With PET-MAD-S 1.6 (machine-learned potential), we obtain for BaSrNiAsO6 (F-43m, cubic) (uniaxial [001] strain of +2%) a strain-induced change in total energy of 0.867 meV/atom and a σ (uniaxial, tension positive) of 0.663 GPa.